W(110) (clean surface), reaction W(CO)6 → W(CO)5* + CO*, 1.13 nm² periodic slab, gas held at 10 Pa by transition-state theory on r2SCAN+rVV10 (remark: this method missed its lab check on sticking probabilities; a lower path may exist; other bonds change too) => log10 of the reverse rate constant in s⁻¹ at 250 °C 5.2, log10 of the reactive sticking probability at 250 °C 0.0
amorphous In-Ga-Zn oxide (In:Ga:Zn = 1:2:1), O atom (neighbours Ga at 1.89 Å (which has 4 O), Ga at 1.91 Å (5 O), Zn at 2.14 Å (4 O), In at 2.29 Å (6 O)), defect-free, quenched sample 3 by LAK ΔSCF on r2SCAN geometries (remark: not checked against measurements; a learned potential made the glass) => O 1s core-level shift (CLS) from the mean O binding energy in the pristine film 0.62 eV
amorphous InGaZnO<sub>4</sub> quenched at 3 K/ps, Zn atom (bonded to 4 O; 2.80 Å from the defect) at an O vacancy holding two H (charge +2; as one H on metal and a hydroxyl; the missing O was bonded to 2 In and 1 Ga; nearest metals Ga at 1.9 Å, In at 2.0 Å, In at 2.3 Å, Ga at 3.3 Å and Zn at 3.6 Å) by HSE06 on r2SCAN geometries (remark: such values missed their lab check; a learned potential made the glass) => nuclear quadrupole coupling constant C_Q of ⁶⁷Zn 26.0 MHz
YSi (Cmcm, #63), off-stoichiometric, +0.2 at.% Si by RPBE + dilute-defect thermodynamics (remark: the same calculation in r2SCAN missed its lab check on diffusion in compounds; a lower path may exist) => E<sub>a</sub>,eff(V_Si, ∥b, 300 °C), formation + migration 7.17 eV, E<sub>a</sub>,eff(V_Y, ∥b, 300 °C), formation + migration 3.14 eV, Q<sub>eff</sub> ∥ b (300 °C, Si antisite-vacancy pair, formation + migration) 1.99 eV, Q<sub>eff</sub> ∥ b (300 °C, Y antisite-vacancy pair, formation + migration) 12.50 eV, Q<sub>eff</sub> for b-axis diffusion via divacancies at 300 °C, E<sub>f</sub> + E<sub>m</sub> 4.99 eV, Q<sub>eff</sub> for Si interstitial-mediated diffusion, ∥ b, 300 °C (E<sub>f</sub> + E<sub>m</sub>) 2.90 eV
amorphous SiO<sub>2</sub> with 4.1×10¹⁴ OH/cm², reaction O-[C4H12NSi]* + MoCl5 → O-MoCl4* + [C4H12NSi]Cl at a full inhibitor layer of bis(dimethylamino)dimethylsilane (bound by SiMe2(NMe2)2 + H* → SiC4H12N* + C2H7N; 2.1 per nm²), less one molecule per cell,, 1.45 nm² periodic slab, gas held at 10 Pa by transition-state theory on rev-vdW-DF2//r2SCAN+rVV10 (remark: not checked against measurements; one patch of a glass that a learned potential made; the reference layer relaxed to a lower form; the slab has a lower form; with estimated vibrations) => log10 of the net turnover frequency in s⁻¹ at 250 °C, neglecting competing reactions -15.7, log10 of the net turnover frequency in s⁻¹ at 400 °C, neglecting competing reactions -12.3, log10 of the net turnover frequency in s⁻¹ at 550 °C, neglecting competing reactions -10.1
Ru(0001) (clean surface), reaction Ru(EtCp)(dmpd) → C14H19Ru* + H* (by C-H scission; Ru(EtCp)(dmpd) = (2,4-dimethylpentadienyl)(ethylcyclopentadienyl)ruthenium) at a full inhibitor layer of butylphosphonic acid (bound by BuPO3H2 → PC4H10O3* + ½ H2; 5.7 per nm²), less one molecule per cell,, 1.57 nm² periodic slab, gas held at 10 Pa by transition-state theory on optB88-vdW//r2SCAN+rVV10 (remark: not checked against measurements; a higher saddle may lie on the way; a product has no bond to the surface, and might desorb; an unconfirmed saddle; the reference layer relaxed to a lower form; with estimated vibrations) => log10 of the net turnover frequency in s⁻¹ at 150 °C, neglecting competing reactions -28.0, log10 of the net turnover frequency in s⁻¹ at 250 °C, neglecting competing reactions -22.9, log10 of the net turnover frequency in s⁻¹ at 350 °C, neglecting competing reactions -19.3
Cu(111) (clean surface), reaction [C4H10O3P]* + MoO2Cl2 → Cl* + [C4H10O3P]MoO2Cl* at a full inhibitor layer of butylphosphonic acid (bound by BuPO3H2 → PC4H10O3* + ½ H2; 5.4 per nm²), less one molecule per cell,, surface cell area 1.48 nm² by r2SCAN+rVV10 (remark: not checked against measurements; the reference layer relaxed to a lower form; the top may be a constrained point on the way into the layer) => apparent barrier (transition state vs. separated reactants) -0.14 eV
Pca2₁ HfO<sub>2</sub> with 6.25% Ce on the cation sites, (111) film with ε<sub>xx</sub> = ε<sub>yy</sub> = +1% in the film plane, one Hf<sub>30</sub>Ce<sub>2</sub>O<sub>64</sub> SQS supercell, homogeneous reversal via space group Pbcm, O atoms traversing the cation planes by DFT (LDA) (remark: not checked against measurements) => transition-state energy for polarization switching, relative to the initial polar state 172.3 meV per formula unit, E<sub>reversed</sub> − E<sub>initial</sub> (dopants fixed in place) -3.2 meV per formula unit, P<sub>sp</sub> (half the switching charge along c) 70.3 μC/cm2
Ta<sub>2</sub>Se (P4/nmm, #129), r2SCAN lattice parameters and atomic positions by PBEsol + Boltzmann transport with a constant relaxation time (remark: the same calculation in r2SCAN missed its lab check on Hall coefficients for a constant mean free path; without dispersion, so weakly bound layers or chains may lie too far apart; the mean Hall coefficient's sign depends on the scattering that is assumed; so anisotropic that a polycrystal's value can lie far from the mean) => 295 K ordinary Hall coeff. (low field, B along a, − for electrons, + for holes) 1.76 ×10⁻¹⁰ m³/C, low-field ordinary Hall coefficient R<sub>H</sub> at 295 K for B ∥ c 2.81 ×10⁻¹⁰ m³/C, direction-averaged initial slope dρ_H/dB of the ordinary Hall resistivity at 295 K (negative if electron-like) 2.11 ×10⁻¹⁰ m³/C
gaseous MoCpH(CO)2, name: dicarbonyl(cyclopentadienyl)hydridomolybdenum by ωB97M-V//ωB97X-D3(BJ) (remark: not checked against measurements) => vertical detachment energy of the anion 2.23 eV
SiCl<sub>2</sub>F(a) → SiClF(a) + Cl(a) step on the C49-TiSi<sub>2</sub>(021) slab terminated by Si (bulk cell with a < c < b) by r2SCAN+rVV10//rev-vdW-DF2 (remark: the same calculation in rev-vdW-DF2 missed its lab check; the barrier may be too low, as DFT didn't follow the whole path) => energy barrier for the surface reaction from the adsorbed initial state 0.60 eV
the coincidence interface of Mo(110) with Ru(0001), matched at 15:16 surface cells, rotated by 24.7°, Ru strained by 3% and 0.9% by DFT (PBEsol) (remark: not checked against measurements; an idealized interface) => energy per unit area to cleave the Mo just behind its interfacial layer 6.22 J m-2
amorphous HfO<sub>2</sub> with 6.7 F atoms/nm², surface O atom (bonded to 3 Hf; 2.7 Å below the surface's top heavy atom; one of 12 alike) by r2SCAN on r2SCAN+rVV10 geometries (remark: one small patch, and a learned potential made the glass; the surface is metastable, as it has a lower form) => Bader atomic charge q(O) in the electronic ground state -1.30 e, Bader charge of O with the core hole (hole charge included) -0.78 e, spread of the O 1s initial-state shifts across like atoms (highest minus lowest) 0.66 eV
neutral O atom interacting with a neutral In atom in vacuum, lowest electronic state found, interaction energy divided by the bare nuclear Coulomb repulsion by scalar-relativistic r2SCAN (remark: not checked against measurements) => screening function χ at an internuclear separation of 0.2 Å 0.261, screening function χ at an internuclear separation of 0.25 Å 0.202, screening function χ at an internuclear separation of 0.3 Å 0.159, screening function χ at an internuclear separation of 0.35 Å 0.128, screening function χ at an internuclear separation of 0.4 Å 0.105, screening function χ at an internuclear separation of 0.45 Å 0.0866
elementary step RhCl3* + H* → RhCl2* + HCl* on Al/Rh-terminated RhAl(110) by r2SCAN+rVV10//rev-vdW-DF2 (remark: the same calculation in rev-vdW-DF2 missed its lab check; only an estimate, as no saddle converged) => activation energy E<sub>a</sub> (reference: reactants adsorbed separately) 0.95 eV
O interstitial in an Mo(110)/amorphous Al<sub>2</sub>O<sub>3</sub>/Mo(110) stack, 3.3 angstrom beneath interface no. 1 within the electrode, 8.9×10¹³ per square centimetre by hybrid DFT (HSE06) (remark: one site in one model) => Q<sub>Bader</sub>(O) -1.32 e
adsorbate-free Si(001)-(2×1), reaction SiH4(g) → SiH3* + H* (dissociative adsorption) at facing atoms of two dimer rows (bare Si and bare Si), 2.36 nm² supercell by r2SCAN+rVV10 => transition-state interatomic distance of the Si–Si bond made in the reaction 3.09 Å, transition-state interatomic distance of the H–Si bond made in the reaction 1.73 Å, TS bond length of the Si–H bond that is cleaved 1.65 Å, lower limit of the transition-state imaginary frequency 87 cm-1
AlN(0001), with NH2 on three in four of the top Al atoms and NH3 on the rest, reaction N-H* + HfCl4 → N-HfCl3* + HCl, 1.00 nm² cell by ωB97M-V//r2SCAN+rVV10 (remark: r2SCAN+rVV10 missed its lab check on barriers; the polar slab has an unscreened field) => E<sub>a</sub> from the adsorbed state 1.21 eV, apparent barrier (transition state vs. separated reactants) -0.71 eV
gaseous As(CF3), name: (trifluoromethyl)arsenic by ωB97M-V without VV10//ωB97X-D3(BJ) (remark: not checked against measurements) => orientationally averaged static electronic polarizability 6.81 Å³
graphite (0001), one impact of a neutral 14 eV Ar atom, θ<sub>i</sub> = 45° from the normal, impact parameters b<sub>1</sub> = 2.00 Å and b<sub>2</sub> = 1.01 Å (both top-layer C), T<sub>s</sub> = 0 K, at F<sub>max</sub> on the projectile by RPBE on r2SCAN geometries (remark: not checked against measurements; one trajectory, not a mean) => potential energy with respect to the substrate at rest and the projectile at infinite separation 5.68 eV
amorphous In-Ga-Zn oxide (In:Ga:Zn = 1:3:2), O atom (bonded to 2 Ga and 1 Zn; 2.51 Å from the defect) at an O vacancy holding two H (charge 0; as two H on metals; the missing O was bonded to 1 In, 1 Ga and 2 Zn; nearest metals Zn at 1.7 Å, Ga at 1.9 Å, Zn at 2.3 Å, In at 2.4 Å and Zn at 3.5 Å) by DFT (r2SCAN) (remark: not checked against measurements; a learned potential made the glass; with the core hole its sign may differ) => O 1s binding energy shift in the initial-state approximation, relative to the O mean in the pristine film 0.05 eV, initial-state ΔBE(O 1s) vs. the same atom without the defect -0.17 eV
V_As centre in the near-interface region of Al<sub>2</sub>O<sub>3</sub> on cation-terminated In<sub>0.5</sub>Ga<sub>0.5</sub>As(001), in In<sub>0.5</sub>Ga<sub>0.5</sub>As, 4.8 Å from Al<sub>2</sub>O<sub>3</sub>/In<sub>0.5</sub>Ga<sub>0.5</sub>As interface 2, lower cation-terminated In<sub>0.5</sub>Ga<sub>0.5</sub>As(001) face, site coordinated by 2 Ga and 2 In by TASK (remark: one site in one model; the defect moves or rebonds away from this site; includes a wider rearrangement of the stack; not converged with the cell's size; the same calculation in HSE06 missed its lab check) => effective correlation energy U_eff at charge state -2 -0.30 eV
α-AlF<sub>3</sub>, Mo<sub>i</sub> center by hybrid DFT (HSE06) (remark: a lower state may be missing; less sure for a partly filled d or f shell; a charge may not be stable; the host's gap may be too narrow; this method missed its lab check) => triple acceptor level (3-/2-) above E<sub>v</sub> 10.43 eV, triple acceptor level (3-/2-) below E<sub>c</sub> 0.11 eV
zinc-blende GeSi (F-43m, #216), Co<sub>i</sub> center by DFT (r2SCAN) => Bader charge of the Co atom in charge state +1 0.29 e, Bader charge of the Co atom in charge state 0 0.06 e, Bader charge of the Co atom in charge state -1 -0.26 e